DFT results

The C-F pair, with C interstitial and F substituting off-center for Mo, in Mo (Im-3m) (108-site supercell, C–F distance 2.62 Å, no shared host neighbors, C coordinated by 5 Mo and F by 4 Mo) was studied in r²SCAN, where its change in the relaxation volume on pairing equals 0.4 Å³, its largest displacement of a host atom equals 0.40 Å, its Bader charge of C equals -1.33 e, its shortest C-Mo distance equals 1.93 Å, its Bader charge of F equals -0.78 e and its shortest F-Mo distance equals 2.16 Å.
Within rev-vdW-DF2 with HSE06 band edges, the point defect Zn(In) in ordered In₀.₂₅Al₀.₇₅As (P-43m) (ordered compound, μ_i set to the pure elements) (remark: not checked against measurements) is found to have a formation energy with Fermi level in mid gap of -0.08 eV and a most stable charge with Fermi level in mid gap of -1 e.
Within PBEsol ΔSCF on r2SCAN+rVV10 geometries, a C atom (bonded to 2 H, O and C; one of 4 alike) of intact adsorbed Si(OEt)4 on pristine tungsten (110) substrate (adsorbed at an areal density of 0.88/nm²) (remark: not checked against measurements; partly dissociated, with a bond stretched by over 18%; at best metastable, as a reacted form is lower) is found to have a core-level C 1s binding-energy shift (relative to C bonded to 2 H, O and C in gaseous Si(OEt)4, after adding the adsorbate-free surface's work function) of -0.59 eV.
Within r2SCAN ΔSCF, the v(Hf)–Ti(Hf) pair in hafnon (HfSiO₄) (charge -2, atom: Ti with 7 O at 1.83 to 2.16 Å, part of the defect) (remark: such values missed their lab check, which had only other elements) is found to have a core-level Ti 2p binding-energy shift (relative to Ti on Hf's site at charge 0) of -0.85 eV, an initial-state part of the Ti 2p shift (relative to Ti on Hf's site at charge 0) of -1.07 eV and a final-state (screening) part of the Ti 2p shift (relative to Ti on Hf's site at charge 0) of 0.22 eV.
An O atom (bonded to 2 Ga and 1 Zn; 2.98 Å from the defect) (the higher in coupling of 2 such) at an O vacancy holding one H (charge +1; as H on metal; the missing O was bonded to 2 Ga and 1 Zn; nearest metals Ga at 1.9 Å, Ga at 1.9 Å, Zn at 2.3 Å, Zn at 3.6 Å and Zn at 3.7 Å) in amorphous mixed oxide of indium, gallium and zinc in the atomic proportions 1:4:1 was studied in HSE06 on r2SCAN geometries (remark: such values missed their lab check; a learned potential made the glass), where its quadrupole coupling C_Q of ¹⁷O equals 6.39 MHz.
Within LDA on r2SCAN+rVV10 geometries, a free-standing (211) slab of antipolar orthorhombic (Pbca) ZrO₂ with 5 cation layers (Miller indices refer to a 10.1 × 5.3 × 5.1 Å cell, 4 O per 91 Å² cell on each surface replaced by 2 F each) (remark: not checked against measurements) is found to have a surface energy (mean of both faces, relative to the crystal and free HF and H2O at 0 K) of -0.2 J/m², an energy relative to the bulk monoclinic (P21/c) phase and free HF and H2O at 0 K of -23.2 meV per cation, an energy of the crystal that it was cut from relative to the bulk monoclinic (P21/c) phase of 26.4 meV per cation, an energy change from the bare film (per O replaced by 2 F, taking up HF and giving off H2O, negative if favorable) of -2.286 eV and a magnitude of the difference between its faces' vacuum levels of 0.00 eV.
Within ωB97X-D3(BJ), the gas-phase ligand exchange ZnCl₂ + (CH₃)₃CNH₂ → Zn((CH₃)₃CNH)Cl + HCl is found to have a Zn-Cl distance (reacting bond in the first reactant) of 2.08 Å, a Zn-Cl Mayer bond order (reacting bond in the first reactant) of 1.10, a Hirshfeld charge on the Zn in the first reactant of 0.56 e, a H-N distance (reacting bond in the second reactant) of 1.02 Å and a H-N Mayer bond order (reacting bond in the second reactant) of 0.99.
the one-electron reduction of aqueous [CeF₃(H₂O)₅]⁺ to neutral [CeF₃(H₂O)₄] with release of H₂O was studied in ωB97M-V/SMD//B3LYP-D4 with 12 explicit outer waters (remark: the method's mean absolute error on like measurements is 0.19 V), where its standard reduction potential vs SHE equals 1.22 V.
the aqueous cleavage of the Si-O bond of Si(OH)3-OPO(OH)2 (a cluster model of phosphosilicate glass) by HF with HCl (3 further explicit waters, etchant at 1 mol/L, its parts already together, associative path) was studied in LC-ωPBE-D3(BJ)/SMD//B3LYP-D4 (remark: this method missed its lab check), where its Gibbs energy barrier at 25 °C (largest rise from the reactants or any minimum reached first) equals 44.7 kJ/mol and its log10 of the Eyring rate per bond in s⁻¹ (25 °C, 1 mol/L of preassociated etchant) equals 5.0.
an O vacancy near the interface of amorphous SiO2 on β-Ga2O3(-201) (2.9 Å into the β-Ga2O3 from interface 1, total charge 0, reaction: the O vacancy + H2 → 2 H on its cations) was studied in r²SCAN (remark: one path at one site in one model; only H's modes are counted, with one too many at the saddle; not checked against measurements), where its zero-point correction to the forward barrier (with hydrogen) equals -0.042 eV, its zero-point correction to the forward barrier (with deuterium) equals -0.030 eV, its zero-point correction to the reverse barrier (with hydrogen) equals -0.043 eV, its zero-point correction to the reverse barrier (with deuterium) equals -0.031 eV, its zero-point correction to the reaction energy (with hydrogen) equals 0.001 eV and its zero-point correction to the reaction energy (with deuterium) equals 0.001 eV.
Within r2SCAN ΔSCF on r2SCAN+rVV10 geometries, a C atom (bonded to 3 F and C; C-F 1.31 to 1.42 Å, C-C 1.55 Å) of intact adsorbed hexafluoroacetylacetone (enol) on fluorine-terminated m-HfO₂(001) with a bridging F density of 7.6 nm⁻² (adsorbed at an areal density of 0.95/nm²) (remark: its lab check passed, but had no case like this; one of several forms of this termination; the surface is metastable, as it has a lower form; at best metastable, as a reacted form is lower) is found to have a core-level C 1s binding energy (from the vacuum level of the adsorbate-free surface, calibrated to one measured line) of 298.45 eV.
Within r2SCAN on HSE06 geometries, F on O's site next to Mg on Al's site in theta-Al2O3 (C2/m) (charge +1, spin 1/2, on the O site with 3 Al at a mean 1.83 Å and the Al site with 6 O at a mean 1.93 Å, about C1 symmetry, nucleus: F with 2 Al at 1.78 to 2.09 Å and 1 Mg at 2.13 Å, part of the defect, 3.11 Å from the atom with the most spin) (remark: HSE06, which gave the structure, may spread the hole too far) is found to have a net spin on the atom (in its Voronoi cell) of -0.001 electrons.
An O atom (neighbours Zn at 1.94 Å (which has 4 O), Zn at 2.06 Å (4 O), In at 2.15 Å (5 O), In at 2.21 Å (5 O)) in amorphous In-Ga-Zn oxide (In:Ga:Zn = 4:2:3) (defect-free, quenched sample 5, 1 eV broadening, energy scale calibrated to ZnO's measured peak) was studied in r2SCAN with a full core hole (remark: such values missed their lab check; a learned potential made the glass), where its onset of the O K-edge absorption (where the cross-section reaches 0.25 Mb) equals 531.50 eV, its centroid of the O K-edge absorption (over 528 to 548 eV) equals 538.54 eV, its peak energy of the O K-edge absorption (1st of 5 peaks) equals 533.7 eV, its peak energy of the O K-edge absorption (2nd of 5 peaks) equals 535.4 eV, its peak energy of the O K-edge absorption (3rd of 5 peaks) equals 537.5 eV and its peak energy of the O K-edge absorption (4th of 5 peaks) equals 541.9 eV.
Within r2SCAN (VASP), Sc on B's site at the coherent twin boundary on (111) in BP (F-43m) (a rotation twin, charge 0) (remark: not checked against measurements; a lower structure may be missing) is found to have a segregation energy (on the site nearest the fault plane, negative if bound) of 0.073 eV, a segregation energy (on the lowest site near the fault, negative if bound) of -0.178 eV and a change in the fault energy per 1% of sites (of the B sites, estimated for a dilute random solution) of 5.1 mJ/m².
an O dangling bond, one Ge back-bond, near the GeO₂/Ge(110) interface (1.6 Å from interface 1 on the amorphous GeO₂ side, E_F at the valence-band top of Ge, relative to molecular H₂) was studied in r²SCAN (remark: one site in one model; the defect moves or rebonds away from this site; its rebonding leaves an atom further out short of a bond; not checked against measurements), where its formation energy from the H-passivated site (charge 0) equals 1.34 eV.
Within HSE06-D3(BJ)//r2SCAN+rVV10, the etch step (*Ge)(*Si)GeCl2 + H(g) → (*Ge)GeHCl2 + *Si• (H• breaking the Ge-Si back bond, from the Ge side; once the site has reacted with 1 Cl2) on Cl/Si₀.₅Ge₀.₅(100)-(2×1) at a coverage of one Cl on each dimer atom (at a site with one Ge that starts bonded to Cl at 2.18, Cl at 2.27, Si at 2.44 and Ge at 2.52 Å, whose 2.44 Å bond breaks, 1.22 nm² cell) (remark: this method missed its lab check on barriers; a lower path may exist; for an etchant aimed at that atom, though a free one may go elsewhere; includes the strain of a crowded layer; one random arrangement of the alloy; semilocal DFT tends to lower or remove radicals' barriers) is found to have an activation barrier (from the adsorbed state) of 0.12 eV, a transition-state energy (relative to the separated reactants) of 0.11 eV, a reverse barrier of 1.50 eV and an overall barrier (largest rise from any state to a later one) of 0.12 eV.
Within HSE, the point defect Pt(Al) in zinc blende AlP is found to have a distance from the Pt atom to its nearest neighbour, P (charge +1) of 2.31 Å, a displacement of the Pt atom from the lattice site (charge +1) of 0.21 Å, a distance from the Pt atom to its nearest neighbour, P (charge 0) of 2.33 Å, a displacement of the Pt atom from the lattice site (charge 0) of 0.16 Å, a distance from the Pt atom to its nearest neighbour, P (charge -1) of 2.33 Å and a displacement of the Pt atom from the lattice site (charge -1) of 0.19 Å.
Within r2SCAN + Landauer transport, the (22-47) twin boundary in WC-type TaN (remark: this method missed its lab check on pure metals' clean boundaries; a lower structure may exist; sensitive to the cell, as the crystal has few channels; may not be converged) is found to have a specific resistance of 70.6 fΩ m², a mean electron reflection probability of 65.2 % and a Landauer conductance per area of 0.009245 ×10¹⁵ S/m².
Within DD-PBE0 on HSE06 geometries, W on Hf's site next to interstitial O in HfZrO4 (Pc) (polar orthorhombic phase, Hf and Zr in alternate (001) planes, charge -1, spin 1/2, about C1 symmetry, nucleus: W with 7 O at 1.85 to 2.24 Å, part of the defect and with the most spin) (remark: transition-metal guests' couplings missed their lab check; the orbital term is left out, and may be large; the isotropic part lacks core polarization) is found to have an axial ¹⁸³W hyperfine coupling b (A∥ = a + 2b) of -34.4 MHz.
ScCp2Cl adsorbed on Al/Sc-terminated Al3Sc(111) precovered with 5.4 C2H5 per nm² (in-plane cell area 2.03 nm²) was studied in rev-vdW-DF2 (remark: this method missed its lab check on clean surfaces), where its adsorption energy (negative if bound) equals -0.71 eV.
Within RPBE, a 3-atom In cluster on bare TiC(100) (unreacted with the surface) (remark: the same calculation in r2SCAN+rVV10 missed its lab check) is found to have an energy of the heaped or upright form less the flat-lying form of 0.64 eV.
The neutral point defect v(N) in TiTaN₂ (I4₁/amd) (Δμ_N = 0 relative to the pure element) was studied in r²SCAN (remark: not checked against measurements; the real crystal is probably full of vacancies, unlike this ideal one), where its formation energy equals 1.8 eV.
Within HISS, the v(N)–v(Al) pair in wurtzite AlN (P6₃mc) (spin magnetic moments of 1 and 0 μB in charge states -1 and -2, respectively) (remark: a lower electronic state was found; from an extrapolated curve; such barriers missed their lab check, and real ones can be far lower) is found to have a classical capture barrier from the configuration-coordinate curves (hole capture at charge -2) of 0.96 eV.
An O atom (neighbours Ga at 2.11 Å (which has 6 O), In at 2.12 Å (5 O), In at 2.18 Å (5 O), In at 2.31 Å (4 O); 3.44 Å from the defect) at an O vacancy holding one H (charge -1; as H on metal; the missing O was bonded to 2 In and 1 Ga; nearest metals In at 1.6 Å, Ga at 1.8 Å, In at 2.2 Å, In at 3.5 Å and In at 3.5 Å) in amorphous In-Ga oxide (In:Ga = 2:1) was studied in LAK ΔSCF on r2SCAN geometries (remark: not checked against measurements; a learned potential made the glass; it may ionize in a larger cell; metals trap two of the electrons, and in HSE06 such forms are almost never as stable as charge +1; without the cell's charged background, about 0.2 eV higher per unit of positive charge), where its core-level O 1s binding-energy shift (relative to its element's mean in the defect-free film) equals -0.27 eV.